Relaxed structures from a DFT study of an N dangling bond (backed by two Si) near the interface of Si3N4 on the polar faces of Al0.25Ga0.75N

They can include metastable forms and reference structures, such as a clean host or a free molecule. Learned potentials proposed many of the starting structures, and made any amorphous part.

A reaction's end (Al20Ga55H22N146Si50, charge +1), relaxed in r2SCAN:
293
Lattice="11.4786 0 0 -0.4415 11.4701 0 -0.3003 -0.2072 23.7841" pbc="T T T"
H 7.265 10.313 0.017
N 10.195 1.202 0.468
N 0.038 6.633 0.535
N 9.171 4.409 0.677
N 6.986 1.98 0.775
N 3.828 2.716 0.832
N 0.746 3.523 0.835
N 6.084 5.026 0.765
N 2.123 8.898 0.835
N 10.56 9.681 0.814
N 4.299 11.082 0.775
N 1.634 0.419 0.945
N 8.3 7.369 0.915
N 5.239 8.042 0.904
N 3.093 5.804 0.953
N 7.464 10.422 1.001
Ga 8.736 2.497 1.241
Ga 10.134 7.86 1.33
Al 9.246 10.968 1.307
Ga 6.535 0.278 1.423
Ga 3.36 0.895 1.441
Al 0.397 1.681 1.353
Ga 5.686 3.187 1.399
Ga 10.946 4.872 1.4
Ga 7.832 5.572 1.445
Al 4.767 6.271 1.448
Ga 1.78 7.056 1.377
Al 0.836 10.185 1.409
Ga 2.571 4.087 1.46
Ga 6.984 8.632 1.54
Ga 3.899 9.332 1.493
N 8.787 2.513 3.247
N 9.226 10.936 3.225
N 0.357 1.753 3.267
N 10.963 4.844 3.309
N 10.101 7.84 3.287
N 0.86 10.076 3.318
N 6.524 0.205 3.368
N 3.487 0.954 3.383
N 5.658 3.319 3.354
N 2.573 4.057 3.402
N 7.821 5.545 3.365
N 4.817 6.325 3.366
N 1.734 7.109 3.368
N 6.945 8.61 3.446
N 3.894 9.319 3.417
Ga 1.681 0.443 3.923
Ga 10.095 1.239 3.938
Ga 6.995 2.011 3.93
Ga 9.199 4.284 3.95
Al 3.039 5.826 3.932
Ga 10.545 9.647 3.926
Ga 3.901 2.753 3.99
Ga 0.801 3.516 3.966
Al 6.084 5.054 3.972
Ga -0.037 6.606 3.992
Ga 8.33 7.341 3.974
Al 5.213 8.077 4.011
Al 2.135 8.856 3.995
Ga 7.454 10.432 3.964
Ga 4.342 11.142 4.033
N 1.693 0.456 5.894
N 10.097 1.225 5.889
N 6.985 1.955 5.899
N 3.892 2.749 5.933
N 0.775 3.54 5.92
N 9.252 4.297 5.898
N 6.104 5.04 5.858
N 2.996 5.839 5.854
N -0.031 6.553 5.942
N 8.336 7.356 5.909
N 5.19 8.124 5.89
N 2.162 8.847 5.896
N 10.537 9.646 5.876
N 7.422 10.452 5.915
N 4.367 11.126 5.986
Al 6.549 0.209 6.526
Ga 8.76 2.496 6.508
Ga 5.668 3.256 6.533
Ga 2.565 4.046 6.531
Al 10.982 4.796 6.524
Ga 7.873 5.554 6.494
Ga 4.773 6.316 6.518
Al 1.719 7.091 6.495
Ga 10.113 7.87 6.53
Ga 6.977 8.639 6.499
Al 3.892 9.36 6.521
Ga 0.83 10.141 6.549
Ga 9.212 10.912 6.534
Ga 3.452 0.961 6.564
Ga 0.384 1.734 6.559
N 6.541 0.209 8.431
N 8.755 2.499 8.447
N 10.995 4.78 8.421
N 7.827 5.55 8.43
N 1.726 7.089 8.386
N 6.946 8.619 8.444
N 3.923 9.322 8.412
N 3.425 0.999 8.535
N 0.419 1.692 8.53
N 5.628 3.28 8.495
N 2.606 4 8.498
N 4.826 6.31 8.479
N 10.109 7.904 8.473
N 0.849 10.186 8.525
N 9.218 10.909 8.483
Ga 9.2 4.306 9.025
Al 6.109 5.03 9.047
Ga -0.04 6.592 9.03
Ga 8.317 7.355 9.011
Al 5.225 8.085 9.026
Ga 4.317 11.126 9.049
Ga 10.085 1.231 9.102
Ga 6.982 1.993 9.086
Al 3.899 2.757 9.105
Ga 0.835 3.501 9.149
Ga 3.02 5.81 9.09
Ga 2.154 8.851 9.111
Ga 7.438 10.4 9.073
Al 1.717 0.448 9.17
Ga 10.559 9.687 9.186
N 9.192 4.309 10.947
N 6.132 5.002 10.943
N 8.347 7.377 10.922
N 5.215 8.082 10.917
N 10.061 1.295 11.034
N 3.905 2.768 11.024
N 2.969 5.836 11.048
N -0.016 6.627 10.955
N 7.451 10.4 11.031
N 4.277 11.036 10.999
N 1.71 0.445 11.106
N 7.034 1.973 11.059
N 2.182 8.797 11.083
N 0.812 3.469 11.162
N 10.562 9.749 11.21
Ga 10.963 4.849 11.541
Ga 4.792 6.27 11.55
Ga 6.492 0.148 11.57
Ga 3.51 0.958 11.646
Al 8.784 2.574 11.572
Ga 5.686 3.236 11.637
Ga 7.868 5.617 11.574
Ga 10.102 7.893 11.597
Ga 6.991 8.596 11.557
Al 3.931 9.257 11.602
Al 0.336 1.67 11.702
Al 1.667 7.065 11.671
Ga 2.592 4.06 11.78
Ga 9.141 11.033 11.766
Ga 0.94 10.109 11.859
H 0.032 1.219 13.218
H 2.265 2.174 13.205
H 4.054 1.161 13.304
N 6.117 -0.075 13.391
N 8.91 2.948 13.377
N 6.976 8.283 13.449
H 1.662 1.809 13.478
N 10.786 5.173 13.46
N 8.062 5.774 13.496
N 5.01 6.114 13.46
N 9.993 7.789 13.494
N 1.397 7.132 13.553
N 4.049 8.687 13.558
N 5.582 3.164 13.715
N 2.966 4.324 13.697
N 9.018 -0.008 13.798
N 1.565 9.818 13.813
H -0.058 4.455 13.904
Si 9.135 4.559 13.94
H 4.253 9.625 13.944
H 6.558 3.379 13.951
Si 8.388 7.415 14.011
Si 5.487 7.634 14.047
Si -0.218 6.801 14.121
Si 4.599 4.655 14.236
Si 5.513 1.281 14.333
Si 2.378 8.338 14.311
H 9.33 10.985 14.346
Si 6.96 11.172 14.478
Si 8.811 1.725 14.555
N 7.208 1.369 15.09
N 0.511 3.474 15.069
Si 2.093 3.928 15.146
Si 0.875 10.597 15.102
N 1.52 0.799 15.365
N 10.654 10.662 15.521
N 9.171 4.321 15.609
N 4.627 0.453 15.741
N 3.328 2.769 15.701
N 8.462 7.865 15.713
N 10.04 1.841 15.785
N 5.683 7.658 15.759
N 6.581 10.176 15.791
N -0.386 6.787 15.874
Si 10.609 3.467 16.019
N 4.746 4.834 15.961
N 2.808 8.048 16.011
Si -0.119 0.843 16.091
Si 3.012 1.179 16.124
H 8.999 5.116 16.208
N 1.98 5.314 16.268
Si 7.033 8.592 16.3
Si 9.805 7.59 16.749
N 1.266 10.022 16.742
Si 4.546 3.342 16.827
Si 4.374 7.931 16.761
Si 5.261 10.88 16.759
H 6.403 2.036 16.896
Si 0.484 5.735 17.007
Si 3.473 5.4 17.07
Si -0.388 10.226 17.143
N 4.224 9.587 17.371
N 11.034 4.222 17.494
Si 2.487 9.174 17.456
N 5.679 2.335 17.559
H 6.801 6.051 17.697
N -0.15 0.342 17.845
N 2.584 1.359 17.774
N 10.298 8.928 17.79
N 6.838 0.119 18.025
N 3.5 3.994 18.043
N 9.387 6.454 17.951
N 4.078 6.707 17.965
N 7.073 8.77 18.012
H 1.934 0.664 18.12
H 8.763 2.137 18.444
N 0.596 6.741 18.452
Si 7.919 6.002 18.651
Si 7.367 10.364 18.733
Si 2.667 2.73 18.79
Si 10.039 3.887 18.917
Si 5.905 1.276 19.008
N 9.618 2.209 18.994
N 8.348 4.442 19.206
Si 10.556 6.524 19.23
N 2.099 8.85 19.186
Si 10.356 0.696 19.267
N 8.975 10.68 19.351
Si 10.106 9.308 19.491
Si 6.5 8.136 19.579
Si 4.279 6.29 19.689
N 4.974 -0.065 19.81
N 1.302 3.035 19.822
Si 1.599 7.27 19.794
N 10.93 4.985 19.938
N 3.816 2.299 19.965
N 5.419 4.91 20.017
N 2.565 5.865 20.126
N 7.493 6.87 20.109
N 4.891 7.936 20.133
N 6.392 2.485 20.216
N 9.893 7.784 20.178
N 6.639 9.764 20.176
Si 7.107 4.048 20.298
N 2.137 0.326 20.353
Si 1.71 10.071 20.432
Si 1.136 4.658 20.473
N -0.033 9.894 20.453
Si 3.769 0.742 20.649
Si 4.887 3.375 20.608
Si 4.778 9.743 20.663
Si 1.12 1.6 20.905
N 10.982 0.942 20.99
H -0.395 10.707 20.969
Si 8.687 7.383 21.331
N 0.697 7.372 21.41
H 0.161 8.24 21.372
N 3.13 9.883 21.527
Si 7.256 10.105 21.776
N 8.361 0.291 22.013
N 7.342 4.321 22.035
N 0.774 4.832 22.183
N 9.546 6.029 22.208
N 8.198 8.754 22.182
N 4.066 0.946 22.326
N 4.499 3.65 22.263
N 5.524 10.155 22.263
H 7.56 0.833 22.362
Si 9.802 1.26 22.371
N 1.661 2.297 22.393
N 10.105 3.041 22.372
H 5.464 6.14 22.392
Si -0.166 6.245 22.504
Si 8.952 4.404 22.69
Si 5.759 4.75 22.798
Si 4.043 10.833 22.813
Si 3.417 2.414 22.898
Si 0.365 3.351 22.897
H 1.898 8.671 23.597
H 10.208 9.45 23.573
H 7.938 7.321 23.688
H 4.971 7.896 23.667

A reaction's end (Al20Ga55H22N146Si50, charge +1), relaxed in r2SCAN:
293
Lattice="11.4786 0 0 -0.4415 11.4701 0 -0.3003 -0.2072 23.7841" pbc="T T T"
H 7.274 10.322 0.02
N 10.195 1.201 0.476
N 0.04 6.632 0.54
N 9.173 4.408 0.682
N 6.989 1.982 0.784
N 3.831 2.716 0.835
N 0.748 3.522 0.84
N 6.087 5.028 0.767
N 2.125 8.9 0.837
N 10.561 9.683 0.818
N 4.303 11.082 0.777
N 1.635 0.419 0.946
N 3.1 5.806 0.947
N 8.302 7.372 0.918
N 5.242 8.044 0.907
N 7.467 10.425 1.005
Ga 8.74 2.499 1.241
Ga 10.139 7.859 1.327
Al 9.249 10.97 1.311
Ga 6.535 0.28 1.421
Ga 3.358 0.895 1.436
Al 0.403 1.68 1.354
Ga 5.687 3.19 1.397
Ga 10.95 4.874 1.399
Ga 7.833 5.573 1.443
Al 4.763 6.272 1.446
Ga 1.79 7.051 1.369
Al 0.839 10.19 1.408
Ga 2.577 4.098 1.454
Ga 6.985 8.634 1.538
Ga 3.901 9.332 1.492
N 9.228 10.94 3.232
N 0.357 1.757 3.272
N 8.79 2.517 3.254
N 10.964 4.847 3.312
N 10.103 7.844 3.289
N 0.861 10.078 3.321
N 6.527 0.209 3.371
N 3.491 0.957 3.384
N 5.662 3.323 3.357
N 2.575 4.058 3.404
N 7.825 5.549 3.368
N 4.825 6.331 3.37
N 1.735 7.115 3.369
N 6.948 8.615 3.449
N 3.897 9.323 3.419
Ga 1.684 0.447 3.912
Ga 10.097 1.244 3.939
Ga 6.997 2.016 3.926
Ga 9.202 4.288 3.947
Al 3.042 5.832 3.916
Ga 10.548 9.651 3.922
Ga 3.902 2.756 3.982
Ga 0.805 3.52 3.961
Al 6.087 5.059 3.969
Ga -0.032 6.612 3.985
Ga 8.333 7.345 3.969
Al 5.217 8.081 4.008
Al 2.137 8.859 3.99
Ga 7.455 10.436 3.962
Ga 4.344 11.145 4.029
N 3 5.848 5.846
N 1.696 0.462 5.892
N 10.099 1.23 5.899
N 6.989 1.961 5.905
N 3.897 2.753 5.929
N 0.776 3.546 5.922
N 9.253 4.302 5.903
N 6.108 5.046 5.859
N -0.029 6.561 5.94
N 8.338 7.362 5.91
N 5.193 8.133 5.891
N 2.165 8.856 5.896
N 10.54 9.654 5.879
N 7.423 10.458 5.919
N 4.37 11.133 5.986
Al 6.549 0.215 6.523
Ga 0.39 1.739 6.549
Ga 8.762 2.503 6.507
Ga 5.67 3.263 6.524
Ga 2.573 4.056 6.512
Al 10.984 4.806 6.513
Ga 7.875 5.561 6.489
Ga 4.775 6.324 6.509
Al 1.723 7.099 6.483
Ga 10.115 7.876 6.521
Ga 6.978 8.645 6.494
Al 3.894 9.368 6.516
Ga 0.835 10.148 6.542
Ga 9.213 10.915 6.53
Ga 3.455 0.967 6.556
N 6.539 0.217 8.436
N 10.993 4.797 8.416
N 7.83 5.557 8.432
N 1.73 7.101 8.377
N 6.948 8.627 8.444
N 3.925 9.333 8.411
N 3.426 1.006 8.53
N 0.425 1.701 8.535
N 8.757 2.505 8.464
N 5.631 3.288 8.492
N 2.616 4.012 8.479
N 4.83 6.32 8.473
N 10.11 7.914 8.469
N 0.852 10.197 8.526
N 9.216 10.911 8.488
Ga 9.203 4.321 9.014
Al 6.108 5.039 9.04
Ga -0.033 6.612 9.013
Ga 8.319 7.364 9.004
Al 5.225 8.094 9.021
Ga 10.093 1.229 9.08
Ga 6.971 2 9.074
Al 3.899 2.763 9.095
Ga 0.848 3.526 9.109
Ga 3.025 5.82 9.081
Ga 2.159 8.86 9.107
Ga 7.432 10.406 9.071
Ga 4.31 11.135 9.052
Al 1.727 0.454 9.166
Ga 10.566 9.692 9.178
N 6.132 5.009 10.937
N -0.011 6.652 10.943
N 8.35 7.381 10.918
N 5.215 8.094 10.911
N 10.072 1.291 11.039
N 3.903 2.773 11.006
N 9.199 4.308 10.958
N 2.968 5.847 11.033
N 7.439 10.409 11.04
N 4.264 11.053 11.001
N 1.703 0.462 11.123
N 7.029 1.984 11.072
N 0.821 3.506 11.115
N 2.185 8.812 11.079
N 10.569 9.757 11.209
Al 8.767 2.562 11.474
Ga 10.982 4.884 11.497
Ga 4.785 6.282 11.549
Ga 6.47 0.155 11.579
Al 0.366 1.72 11.598
Ga 5.665 3.251 11.632
Ga 7.861 5.626 11.565
Ga 10.102 7.903 11.597
Ga 6.985 8.592 11.556
Al 3.933 9.269 11.607
Ga 3.504 0.979 11.69
Al 1.677 7.079 11.673
Ga 9.14 11.012 11.734
Ga 2.602 4.071 11.779
Ga 0.952 10.11 11.877
H 0.12 1.642 13.189
H 10.171 2.639 13.222
H 3.886 1.178 13.309
N 6.077 -0.034 13.402
N 9.167 2.88 13.371
N 10.827 5.2 13.449
N 5.003 6.113 13.447
N 6.98 8.267 13.443
N 8.08 5.744 13.489
N 1.399 7.161 13.546
N 9.988 7.803 13.49
N 4.06 8.696 13.554
N 5.56 3.16 13.708
N 2.932 4.281 13.656
N 9.021 -0.02 13.831
N 1.58 9.836 13.816
H 0.025 4.542 13.877
Si 9.21 4.622 13.948
H 4.267 9.631 13.947
H 6.508 3.411 13.998
Si 8.392 7.414 14.009
Si 5.484 7.62 14.043
Si -0.2 6.859 14.123
Si 4.537 4.667 14.205
H 0.479 2.619 14.346
Si 2.392 8.348 14.32
Si 5.505 1.315 14.379
H 9.311 10.925 14.37
Si 6.929 11.174 14.469
Si 8.832 1.646 14.639
N 0.545 3.387 15.023
N 7.225 1.412 15.071
Si 2.171 3.905 15.13
Si 0.894 10.596 15.114
N 1.513 0.806 15.36
N 10.669 10.635 15.542
N 9.184 4.275 15.587
N 3.362 2.732 15.698
N 8.458 7.855 15.711
N 4.637 0.446 15.756
N 10.101 1.82 15.79
N 5.686 7.659 15.752
N 6.579 10.185 15.785
N 4.696 4.835 15.936
N -0.393 6.786 15.867
N 2.806 8.044 16.006
Si 3.011 1.173 16.142
Si 10.618 3.443 16.056
Si -0.094 0.787 16.16
H 8.966 5.038 16.218
N 1.943 5.258 16.249
Si 7.03 8.594 16.298
Si 4.53 3.342 16.832
Si 9.795 7.579 16.755
Si 4.369 7.926 16.751
N 1.288 10.024 16.752
Si 5.256 10.864 16.781
H 6.408 2.056 16.914
Si 0.495 5.756 17.013
Si 3.439 5.396 17.057
Si -0.363 10.184 17.164
N 4.242 9.572 17.389
N 11.06 4.215 17.477
Si 2.509 9.162 17.461
N 5.685 2.359 17.57
H 6.809 6.038 17.693
N 2.58 1.353 17.785
N 10.294 8.907 17.799
N -0.142 0.304 17.872
N 9.393 6.425 17.942
N 6.845 0.124 18.026
N 3.486 4.001 18.046
N 4.054 6.701 17.953
N 7.08 8.77 18.007
H 2.048 0.608 18.209
N 0.601 6.748 18.444
H 8.703 2.143 18.606
Si 7.922 5.988 18.655
Si 7.364 10.363 18.737
Si 2.665 2.732 18.794
Si 10.055 3.885 18.925
Si 5.902 1.279 19.01
N 9.647 2.203 18.976
N 8.351 4.424 19.203
Si 10.563 6.51 19.23
N 2.102 8.847 19.192
Si 10.359 0.68 19.288
N 8.972 10.671 19.36
Si 10.102 9.293 19.505
Si 6.497 8.126 19.576
Si 4.272 6.278 19.681
N 4.971 -0.066 19.808
N 1.293 3.026 19.824
Si 1.601 7.267 19.8
N 10.928 4.978 19.938
N 3.813 2.297 19.97
N 5.42 4.902 20.016
N 2.561 5.858 20.128
N 7.493 6.861 20.103
N 4.889 7.925 20.126
N 6.397 2.477 20.227
N 9.893 7.767 20.174
N 6.635 9.756 20.174
Si 7.104 4.046 20.301
N 2.136 0.319 20.363
Si 1.712 10.063 20.439
Si 1.124 4.653 20.476
N -0.034 9.886 20.454
Si 4.889 3.37 20.612
Si 3.769 0.739 20.653
Si 4.776 9.737 20.661
Si 1.122 1.594 20.913
N 10.984 0.931 21.003
H -0.393 10.699 20.973
Si 8.689 7.372 21.329
N 0.701 7.368 21.415
H 0.16 8.232 21.376
N 3.133 9.879 21.532
Si 7.256 10.096 21.775
N 8.363 0.285 22.013
N 7.343 4.322 22.038
N 0.773 4.829 22.188
N 9.543 6.029 22.219
N 8.202 8.748 22.177
H 7.558 0.831 22.345
N 4.068 0.943 22.33
N 4.502 3.648 22.266
N 5.526 10.149 22.262
Si 9.802 1.256 22.38
N 1.664 2.296 22.397
N 10.104 3.036 22.378
H 5.466 6.142 22.393
Si -0.165 6.242 22.504
Si 8.954 4.404 22.691
Si 5.759 4.752 22.799
Si 4.046 10.829 22.813
Si 3.419 2.413 22.9
Si 0.366 3.35 22.9
H 1.901 8.674 23.599
H 10.209 9.453 23.577
H 7.943 7.323 23.691
H 4.972 7.896 23.67

A reaction's end (Al20Ga55H22N146Si50, charge +1), relaxed in r2SCAN:
293
Lattice="11.4786 0 0 -0.4415 11.4701 0 -0.3003 -0.2072 23.7841" pbc="T T T"
H 7.278 10.316 0.019
N 10.195 1.198 0.477
N 0.04 6.628 0.54
N 9.173 4.404 0.682
N 6.989 1.978 0.783
N 3.83 2.712 0.835
N 0.747 3.518 0.84
N 6.086 5.023 0.764
N 2.123 8.896 0.836
N 10.561 9.679 0.819
N 4.301 11.079 0.776
N 1.633 0.415 0.949
N 3.098 5.801 0.949
N 8.301 7.367 0.915
N 5.241 8.039 0.904
N 7.467 10.42 1.005
Ga 8.741 2.494 1.24
Ga 10.137 7.854 1.324
Al 9.248 10.966 1.311
Ga 6.535 0.275 1.417
Ga 3.357 0.891 1.436
Al 0.402 1.676 1.355
Ga 5.686 3.186 1.393
Ga 10.95 4.869 1.399
Ga 7.832 5.568 1.44
Al 4.762 6.266 1.444
Ga 1.789 7.047 1.368
Al 0.838 10.185 1.409
Ga 2.575 4.093 1.454
Ga 6.984 8.629 1.535
Ga 3.9 9.327 1.488
N 9.227 10.936 3.233
N 0.356 1.751 3.275
N 8.79 2.509 3.254
N 10.965 4.84 3.313
N 10.101 7.838 3.286
N 0.86 10.074 3.324
N 6.526 0.202 3.367
N 3.488 0.95 3.386
N 5.661 3.317 3.353
N 2.573 4.051 3.406
N 7.824 5.543 3.365
N 4.824 6.325 3.367
N 1.734 7.109 3.368
N 6.947 8.609 3.446
N 3.896 9.316 3.415
Ga 1.682 0.442 3.915
Ga 10.097 1.238 3.941
Ga 6.995 2.009 3.921
Ga 9.2 4.283 3.943
Al 3.042 5.826 3.912
Ga 10.545 9.643 3.92
Ga 3.903 2.75 3.979
Ga 0.803 3.513 3.964
Al 6.086 5.053 3.966
Ga -0.033 6.607 3.982
Ga 8.331 7.338 3.967
Al 5.216 8.074 4.005
Al 2.138 8.851 3.987
Ga 7.453 10.429 3.959
Ga 4.344 11.137 4.025
N 3 5.84 5.843
N 1.691 0.457 5.904
N 10.1 1.223 5.908
N 6.987 1.952 5.898
N 3.898 2.745 5.926
N 0.775 3.536 5.933
N 9.251 4.296 5.898
N 6.107 5.038 5.855
N -0.03 6.554 5.937
N 8.336 7.355 5.907
N 5.192 8.124 5.888
N 2.166 8.846 5.892
N 10.536 9.645 5.876
N 7.422 10.45 5.916
N 4.371 11.123 5.981
Al 6.549 0.208 6.521
Ga 3.462 0.958 6.549
Ga 8.756 2.498 6.5
Ga 5.671 3.255 6.524
Ga 2.578 4.05 6.506
Al 10.979 4.802 6.509
Ga 7.872 5.554 6.488
Ga 4.776 6.316 6.507
Al 1.722 7.089 6.481
Ga 10.112 7.866 6.521
Ga 6.976 8.637 6.493
Al 3.895 9.36 6.515
Ga 0.832 10.132 6.534
Ga 9.208 10.903 6.528
Ga 0.386 1.732 6.561
N 6.541 0.21 8.431
N 10.987 4.795 8.411
N 7.827 5.548 8.428
N 1.729 7.087 8.375
N 6.946 8.617 8.442
N 3.925 9.322 8.409
N 3.433 0.994 8.519
N 8.751 2.501 8.451
N 5.632 3.279 8.488
N 2.622 4.005 8.475
N 4.831 6.31 8.471
N 10.106 7.906 8.467
N 0.848 10.173 8.514
N 9.209 10.899 8.489
N 0.419 1.695 8.597
Ga 9.195 4.311 9.023
Al 6.108 5.028 9.044
Ga -0.037 6.607 9.019
Ga 8.314 7.353 9.007
Al 5.224 8.083 9.022
Al 1.75 0.417 9.133
Ga 10.047 1.217 9.072
Ga 6.973 1.993 9.086
Al 3.904 2.751 9.095
Ga 0.853 3.558 9.086
Ga 3.03 5.815 9.082
Ga 2.161 8.843 9.103
Ga 7.421 10.395 9.075
Ga 4.319 11.123 9.057
Ga 10.561 9.68 9.179
N 9.197 4.305 10.948
N 6.129 4.995 10.941
N -0.014 6.639 10.944
N 8.344 7.374 10.918
N 5.211 8.082 10.911
N 3.904 2.756 10.998
N 2.968 5.836 11.032
N 7.426 10.404 11.041
N 4.263 11.044 11.001
N 1.691 0.434 11.087
N 10.065 1.28 11.058
N 7.043 1.976 11.062
N 0.825 3.506 11.129
N 2.182 8.798 11.075
N 10.559 9.747 11.205
Al 0.372 1.716 11.257
Ga 10.957 4.876 11.525
Ga 6.464 0.164 11.589
Al 8.78 2.58 11.578
Ga 5.673 3.226 11.628
Ga 7.858 5.617 11.581
Ga 4.787 6.27 11.554
Ga 10.095 7.889 11.6
Ga 6.981 8.585 11.559
Al 3.931 9.261 11.605
Ga 3.492 0.962 11.708
Al 1.673 7.062 11.676
Ga 2.625 4.06 11.783
Ga 9.12 10.991 11.752
Ga 0.941 10.079 11.869
H -0.195 1.383 13.156
H 3.648 1.103 13.283
N 6.094 0.026 13.422
H 0.518 1.189 13.355
N 8.984 2.93 13.383
N 10.796 5.202 13.45
N 6.98 8.279 13.446
N 8.077 5.761 13.496
N 5.01 6.111 13.451
N 1.394 7.15 13.546
N 9.99 7.816 13.492
N 4.055 8.695 13.554
N 5.575 3.14 13.728
N 2.954 4.281 13.654
N 9.028 -0.007 13.803
N 1.563 9.827 13.815
H 6.546 3.398 13.944
H -0.009 4.54 13.867
Si 9.157 4.563 13.934
Si 8.393 7.412 14.009
Si 5.488 7.62 14.044
H 4.256 9.628 13.952
Si -0.214 6.845 14.119
Si 4.558 4.661 14.213
Si 2.383 8.339 14.318
H 0.472 2.648 14.37
H 9.31 10.955 14.366
Si 5.618 1.352 14.464
Si 6.955 11.18 14.483
Si 8.836 1.723 14.579
N 0.557 3.417 15.015
Si 2.185 3.923 15.127
Si 0.892 10.591 15.12
N 7.267 1.386 15.153
N 1.507 0.814 15.331
N 10.668 10.642 15.544
N 9.196 4.31 15.601
N 3.364 2.743 15.702
N 8.461 7.855 15.714
N 4.656 0.47 15.765
N 10.116 1.838 15.753
N 5.684 7.657 15.753
N 6.586 10.178 15.786
N 4.704 4.837 15.944
N -0.387 6.792 15.869
Si 10.614 3.465 16.042
N 2.801 8.053 16.008
Si 3.015 1.181 16.127
Si -0.109 0.796 16.165
H 9.017 5.099 16.21
N 1.951 5.269 16.247
Si 7.033 8.588 16.299
Si 4.368 7.931 16.75
Si 4.534 3.346 16.841
Si 9.8 7.581 16.754
N 1.292 10.044 16.757
Si 5.268 10.867 16.782
H 6.433 2.081 16.939
Si 0.499 5.76 17.012
Si 3.443 5.4 17.06
Si -0.364 10.19 17.167
N 4.243 9.579 17.384
N 11.075 4.213 17.475
Si 2.51 9.17 17.46
N 5.692 2.37 17.582
H 6.811 6.04 17.692
N 2.572 1.357 17.769
N 10.3 8.91 17.8
N -0.148 0.311 17.871
N 9.396 6.429 17.944
N 6.847 0.124 18.032
N 4.054 6.706 17.954
N 7.079 8.768 18.009
N 3.483 4.005 18.05
H 2.063 0.603 18.205
N 0.603 6.749 18.446
H 8.717 2.144 18.565
Si 7.924 5.988 18.653
Si 7.365 10.361 18.739
Si 2.663 2.731 18.788
Si 10.059 3.886 18.917
Si 5.903 1.278 19.015
N 9.645 2.205 18.975
N 8.353 4.425 19.201
Si 10.565 6.511 19.231
N 2.103 8.85 19.19
Si 10.354 0.683 19.29
N 8.973 10.67 19.362
Si 10.104 9.293 19.506
Si 6.498 8.124 19.576
Si 4.273 6.279 19.681
N 4.972 -0.07 19.809
N 1.297 3.026 19.826
Si 1.603 7.268 19.8
N 10.93 4.977 19.937
N 3.818 2.292 19.959
N 5.421 4.901 20.016
N 2.563 5.86 20.13
N 7.494 6.86 20.103
N 4.89 7.924 20.128
N 6.398 2.475 20.233
N 9.895 7.767 20.176
N 6.636 9.754 20.176
Si 7.106 4.044 20.3
N 2.136 0.319 20.357
Si 1.713 10.063 20.439
Si 1.125 4.653 20.474
N -0.032 9.887 20.455
Si 4.889 3.368 20.608
Si 3.769 0.737 20.651
Si 4.777 9.734 20.661
Si 1.123 1.594 20.911
N 10.983 0.932 21.002
H -0.392 10.699 20.974
Si 8.69 7.37 21.328
N 0.703 7.367 21.417
H 0.161 8.231 21.378
N 3.131 9.877 21.532
Si 7.256 10.093 21.776
N 8.363 0.283 22.015
N 7.343 4.321 22.037
N 0.774 4.827 22.187
N 9.544 6.027 22.219
N 8.203 8.746 22.179
H 7.558 0.83 22.343
N 4.066 0.942 22.328
N 4.498 3.646 22.264
N 5.525 10.147 22.264
Si 9.802 1.255 22.379
N 1.663 2.292 22.397
N 10.104 3.034 22.379
H 5.463 6.14 22.392
Si -0.165 6.239 22.503
Si 8.954 4.403 22.691
Si 5.757 4.75 22.794
Si 4.045 10.827 22.811
Si 3.417 2.411 22.898
Si 0.366 3.347 22.899
H 1.897 8.67 23.598
H 10.209 9.45 23.578
H 7.942 7.318 23.688
H 4.971 7.891 23.667
